Simulation summary

Ge2AsTe6 (C2/c) / r²SCAN+rVV10 / transport spin polarization (negative if minority spins dominate): 0.00 % / RMS Fermi velocity vF,rms: 4.09 10⁵ m/s / minimum plasma energy ħω_p over all directions: 2.22 eV / bulk resistivity times mean free path, ρ0λ: 33.1 10⁻¹⁶ Ω m² / ρλ along the best axis: 25.9 10⁻¹⁶ Ω m² / worst-axis ρλ product: 43.9 10⁻¹⁶ Ω m²
NiSrAs2 (Cmcm) / r2SCAN meta-GGA / transport spin polarization (negative if minority spins dominate): 0.00 % / minimum plasma energy ħω_p over all directions: 2.27 eV / free-carrier plasma frequency along the direction where it is highest: 4.73 eV / bulk resistivity times mean free path, ρ0λ: 21.0 10⁻¹⁶ Ω m² / ρλ along the best axis: 15.0 10⁻¹⁶ Ω m² / worst-axis ρλ product: 51.4 10⁻¹⁶ Ω m²
RhNb2Zr2 (I4/mmm) / r2SCAN meta-GGA / transport spin polarization (negative if minority spins dominate): 0.00 % / minimum plasma energy ħω_p over all directions: 3.02 eV / free-carrier plasma frequency along the direction where it is highest: 5.19 eV / bulk resistivity times mean free path, ρ0λ: 10.0 10⁻¹⁶ Ω m² / ρλ along the best axis: 7.9 10⁻¹⁶ Ω m² / worst-axis ρλ product: 21.7 10⁻¹⁶ Ω m²
Zr3Ti3N (Fd-3m) / r2SCAN meta-GGA / transport spin polarization (negative if minority spins dominate): -8 % / minimum plasma energy ħω_p over all directions: 1.52 eV / free-carrier plasma frequency along the direction where it is highest: 1.52 eV / bulk resistivity times mean free path, ρ0λ: 36.3 10⁻¹⁶ Ω m² / ρλ along the best axis: 36.3 10⁻¹⁶ Ω m² / worst-axis ρλ product: 36.3 10⁻¹⁶ Ω m²